First-principles data

Calculations on vacancy-mediated Ru diffusion in tetragonal IrO₂ (P4₂/mnm, #136) (Ir-site substitutional–vacancy pair, vacancy also on the Ir site) with PBEsol on r2SCAN geometries yield a magnetic moment of Ru (in the lowest state) of 0.0 μB.
Calculations on the (101)[010] symmetric tilt GB in C11b-structured WSi₂ with RPBE (remark: not checked against measurements; the cut leaves faces that lie above the crystal's plain ones) yield a work of separation of 4.02 J/m².
With optB88-vdW//r2SCAN+rVV10, we obtain for the reaction O-[C6H11]* + Ru(EtCp)2 → O-Ru(EtCp)* + [C6H11]EtCp (Ru(EtCp)2 = bis(ethylcyclopentadienyl)ruthenium) at a full inhibitor layer of 3-hexyne (bound by hexyne + H* → C6H11*; 2.5 per nm²), less one molecule per cell, on amorphous HfO₂ surface with an OH density of 6.7 nm⁻² (cell footprint 1.19 nm²) (remark: not checked against measurements; crowded by its periodic images; one patch of a glass that a learned potential made) an activation barrier (from the adsorbed state) of 3.33 eV.
With harmonic transition-state theory on rev-vdW-DF2, we obtain for the reaction CH3NHCH* → CH3NHC* + H* on Ru(10-11) (remark: this method missed its lab check on barriers) a log10 of the forward rate constant in s⁻¹ (200 °C) of 10.8, a log10 of the forward rate constant in s⁻¹ (300 °C) of 11.3, a log10 of the forward rate constant in s⁻¹ (400 °C) of 11.7 and a log10 of the backward rate constant in s⁻¹ (300 °C, per site at unit coverages) of 4.1.
With HSE06 ΔSCF, we obtain for an N atom (bonded to 1 Al at 1.91 Å and 3 Ga at 1.95 to 2.11 Å; 3.1 Å from the defect's centre; 6.2 Å into the Al0.25Ga0.75N from the interface at the N face (000-1) of Al0.25Ga0.75N) at an N vacancy (charge -1; 6.1 Å into the Al0.25Ga0.75N from the interface at the N face (000-1) of Al0.25Ga0.75N) in a stack of Al₂O₃ on (0001) Al₀.₂₅Ga₀.₇₅N (remark: atoms' shifts narrowly missed their lab check; one small model of the interface; the glass has partly ordered) a core-level N 1s binding-energy shift (relative to the mean line inside the Al0.25Ga0.75N without the defect) of -0.45 eV.
Calculations on the reaction [C4H9S]* + SiH2I2 → I* + [C4H9S]SiH2I* at a full inhibitor layer of butanethiol (bound by BuSH → C4H9S* + ½ H2; 6.1 per nm²) on clean copper (111) surface (1.48 nm² periodic slab, gas held at 10 Pa) with transition-state theory on rev-vdW-DF2//r2SCAN+rVV10 (remark: not checked against measurements; a higher saddle may lie on the way; a product has no bond to the surface, and might desorb; an inhibitor lifts off the surface, over an unknown barrier; from a constrained structure, not a true saddle; includes a rearrangement of the surface; the product can fall back, so it assumes a further step that takes 1 s; the top may be a constrained point on the way into the layer; with estimated vibrations) yield a log10 of the net rate per site in s⁻¹, ignoring competing reactions (250 °C) of -20.9, a log10 of the net rate per site in s⁻¹, ignoring competing reactions (400 °C) of -16.3 and a log10 of the net rate per site in s⁻¹, ignoring competing reactions (550 °C) of -15.2.
Calculations on Ca on In's site in InAl7N8 (Cm) (an ordered alloy) with DD-RSH-CAM yield a distance from the Ca atom to its nearest neighbour, N (charge -1) of 2.17 Å and a displacement of the Ca atom from the lattice site (charge -1) of 0.02 Å.
With GGA-PBEsol, we obtain for the band of the C-C stretch of CH3 bonded to C (mixed with the rock of CH3 bonded to C; skeletal bend at S bonded to C and three Co; one mode per cell) at the reacting site after the step EtSH → SEt* + H* (EtSH dissociates at a bond to H) on bare Co(0001) (0.8 nm² cell) (remark: the product may have lower forms) a mean length of the stretching bonds of 1.510 Å.
Calculations on gaseous W(NtBu)2(NMe2) (name: bis(tert-butylimido)(dimethylamido)tungsten) with PBE0-D3(BJ)//ωB97X-D3(BJ) (remark: not checked against measurements) yield a vertical ionization energy of 7.04 eV, an adiabatic ionization energy of 6.43 eV, a vertical electron affinity of 0.88 eV, an adiabatic electron affinity of 1.09 eV and an anion vertical detachment energy of 1.12 eV.
With r2SCAN+rVV10, we obtain for a surface W atom (bonded to H and 10 W, and to C of the adsorbate; level with the adsorbate-free surface's top heavy atom; one of 2 alike) beside reacted ZnEt2 (split into C2H5Zn (on W) and C2H5 (on W)) on bare W(110) (coverage 0.88 per nm²) (remark: other products may be lower) a bond length W-H of 2.14 Å, a shortest bond length W-W of 2.70 Å, a longest bond length W-W of 3.15 Å and a bond length W-C (to the adsorbate) of 2.45 Å.
Calculations on the gas-phase dissociation MoCp(OH)2 → Mo(OH)2 + Cp with r2SCAN-D4//ωB97X-D3(BJ) (remark: not checked against measurements; a ground state's spin is unsure) yield a bond dissociation energy at 0 K of 3.32 eV.
Calculations on the surface dissociation step C₂H₄(ad) → 2 CH₂(ad) on CoSi(100), Co/Si termination with harmonic transition-state theory on rev-vdW-DF2 (remark: this method missed its lab check on barriers) yield a log10 of the forward rate constant in s⁻¹ (200 °C) of 1.4, a log10 of the forward rate constant in s⁻¹ (300 °C) of 3.3, a log10 of the forward rate constant in s⁻¹ (400 °C) of 4.6, a log10 of the backward rate constant in s⁻¹ (300 °C, per site at unit coverages) of 8.8 and a log10 of the reaction probability per collision from the gas (300 °C) of -1.9.
With scalar-relativistic r2SCAN, we obtain for an isolated Nb⁰–Ru⁰ atom pair (lowest-energy state found, μ > 0 for Ru(δ+) polarity) a dipole moment (1.3 Å apart) of -1.00 D, a dipole moment (1.4 Å apart) of -1.09 D, a dipole moment (1.5 Å apart) of -1.14 D, a dipole moment (1.6 Å apart) of -0.94 D, a dipole moment (1.8 Å apart) of -0.95 D and a dipole moment (2 Å apart) of -1.23 D.
With ωB97M-V//ωB97X-D3(BJ), we obtain for F atom loss from gas-phase OsF₂⁻ to give OsF⁻ (remark: not checked against measurements) a dissociation energy at 0 K of 5.97 eV.
With ωB97X-D3(BJ), we obtain for gaseous GeMe3Br (name: bromotrimethylgermane) a Hirshfeld charge on the Ge atom of 0.40 e, a Hirshfeld charge on each methyl ligand of -0.07 e and a Hirshfeld charge on the Br atom of -0.21 e.
Calculations on gaseous CoCl3⁻ (quartet, anion of: cobalt trichloride) with ωB97X-D3(BJ) yield a harmonic wavenumber (mode 1 of 6 in ascending order) of 92 cm-1, a harmonic wavenumber (mode 2 of 6 in ascending order) of 95 cm-1, a harmonic wavenumber (mode 3 of 6 in ascending order) of 98 cm-1, a harmonic wavenumber (mode 4 of 6 in ascending order) of 296 cm-1, a harmonic wavenumber (mode 5 of 6 in ascending order) of 369 cm-1 and a harmonic wavenumber (mode 6 of 6 in ascending order) of 369 cm-1.